Simulation summary

| crystal | space group | system | theory | remark | result | experimental value |
|---|---|---|---|---|---|---|
| orthorhombic ZnGeN2 | - | (100)-oriented surface, 10.8 Å film | DFT-PBEsol | - | theoretical E_g (direct) 1.031 eV | ZnGeN2 (Pna21): band gap 3.4 eV (vapor-liquid-solid grown, photoluminescence) |
| ordered In0.25Ga0.5Al0.25P | Cm, no. 8 | neutral point defect V_{Ga} (site 1 of 2), 32-atom cell, from the pure elements | MACE-MPA-0 (machine-learned potential) | - | energy of formation 3.06 eV | - |
| VSb2 | I4/mcm, no. 140 | (101)-oriented surface, 8.4 Å film | DFT-r2SCAN | - | density of states within about 0.2 eV of the Fermi energy 0.737 states/eV per atom | - |
| ReK2ICl5 | I4mm, no. 107 | - | DFT-PBE | doubtful | effective mass of electrons 1.60 m0 | - |
| CuNi | C2/m, no. 12 | - | DFT-PBE | - | density of states within about 0.2 eV of the Fermi energy 1.079 states/eV per atom; ⟨v_F⟩ 2.367 10⁵ m/s; degree of spin polarisation around E_F -39.88 %; maximum spin magnetic moment on a single atom 0.195 Bohr magnetons | - |
| LiC6 | Cmmm, no. 65 | point defect O_{C}, 1 in 24 | DFT-PBE | - | density of states within about 0.4 eV of the Fermi energy 0.111 states/eV per atom | - |
| YSc5N6 | P2/m | neutral N vacancy (site 3 of 4), 24-atom cell, from the pure elements | PET-MAD-S 1.6 (machine-learned potential) | - | energy of formation 4.39 eV | - |
| CrI3 | P3_112, no. 151 | 2D form, 2 layers | PBE+D3(BJ) | - | E_vac − E_VBM 5.64 eV | - |
| VSn2 | Fddd | (010) surface, 9.5 Å film | DFT-r2SCAN | - | workfunction 4.09 eV | - |
| 6R-TaS2 | - | - | PBE+D3(BJ) | - | ΔH_f -1.19 eV/atom | TaS2 (hexagonal): formation enthalpy -354 kJ/mol (298 K) |
| PdAu | - | (110) film, about 10 Å thick ({100} on the underlying cubic axes), with Cu for the outermost Au | DFT-PBEsol | - | density of states within about 0.2 eV of the Fermi energy 0.819 states/eV per atom | - |
| ordered Sc0.5Al0.25Ga0.25N | Cm, no. 8 | - | DFT-PBE | - | ΔH_f -1.18 eV/atom | - |
| MoTaN2 | P-3m1, no. 164 | neutral point defect C_{i}, 32-atom cell | DFT-r2SCAN | - | density of states within about 0.4 eV of the Fermi energy 0.394 states/eV per atom | - |
| Sn3RbCs2Br9 | P-3m1, no. 164 | - | SevenNet-0 (machine-learned potential) | doubtful: the cell and its end members may not have kept one structure | mixing energy relative to CsSnBr3 and RbSnBr3 in the Pm-3m structure -0.055 meV atom⁻¹ | - |
| SnGe5Si2 | P3m1 | neutral Ge-on-Si antisite (site 1 of 2), 32-atom cell | DFT-PBEsol | - | density of states within about 0.4 eV of the Fermi energy 0.096 states/eV per atom | - |
| ordered Mg0.5Zn0.5S0.25Se0.25Te0.5 | Pm, no. 6 | - | PET-OMat-S (machine-learned potential) | - | atomic volume 27.4 Å³/atom | - |